crystal	case	theory	remark	result
gas-phase reaction ZrCp2Me2 + H2O → ZrCpMe2(OH) + CpH	-	PBE0-D3(BJ)	-	transition-state imaginary wavenumber (magnitude) 997 cm^-1; dTS(O-H), breaking bond 1.327 angstrom; dTS(Zr-C), breaking bond 3.752 angstrom; dTS(C-H), forming bond 1.317 angstrom; dTS(Zr-O), forming bond 2.100 angstrom
Sn substituting for W in free-standing monolayer 2H-WSe2	-	HSE06	-	largest stable q (signed) 1 e; lowest stable charge state -2 e
the aqueous conversion of [Zr(NH3)(OH)4(H2O)] (distorted octahedral, singlet) to [Zr(NH3)(OH)4] (trigonal bipyramidal, singlet)	balanced by liquid water	r2SCAN-D4/SMD//B3LYP-D4 with no outer waters	not checked against measurements	standard Gibbs energy change (ΔG°, 25 °C) 7.5 kJ/mol
polar orthorhombic (Pca21) ZrO2 with Sr on 3.12% of the cation sites and compensating vacancies on 1.56% of the O sites	(111) film at +3% biaxial strain, one quasi-random Zr31SrO63 cell, single domain, axis 1 the long one and 3 along the polarization as counted from fluorite	r2SCAN+rVV10	-	electronic (clamped-ion) part of the piezoelectric coefficient e33 0.56 C/m2; internal-relaxation part of the piezoelectric stress coefficient e33 -2.10 C/m2; clamped-ion elastic constant C33 401 GPa